DFT results

At the r2SCAN level, B2CNi2Pr in I4/mmm shows a r2SCAN resistivity of a square wire of width 8 nm at 300 K, including any spin-orbit correction of 25.3 micro-ohm cm, an electron Drude lifetime τD at T = 300 K from r2SCAN, with spin–orbit correction if any of 13.4 fs, a Ziman resistivity ρe-ph at T = 77 K (r²SCAN plus SOC correction, if any) of 1.92 micro-ohm cm, an unscreened free-carrier plasma energy (r2SCAN meta-GGA, any SOC correction included) of 4.73 eV, a phonon-limited (1/ρ)(dρ/dT) at T = 300 K of 0.418 % per K and a resistivity along the most resistive direction divided by that along the least resistive (r²SCAN, any spin-orbit correction included) of 1.70.